First-principles data

| Compound | Symmetry | Case | Functional | Result |
|---|---|---|---|---|
| VCr<sub>2</sub>SiB<sub>5</sub> | Pmm2, #25 | no spin | r²SCAN | density 5.01 g/cm³; cohesive energy 5.56 eV/atom; states at Fermi level 0.459 per eV per atom |
| PaSiTe | I4/mmm | - | r2SCAN, intrinsic part, bands filled at 300 K | spin Hall conductivity in r2SCAN with the spin along its own flow 207 ħ/e S/cm; spin Hall conductivity in r2SCAN -138 ħ/e S/cm |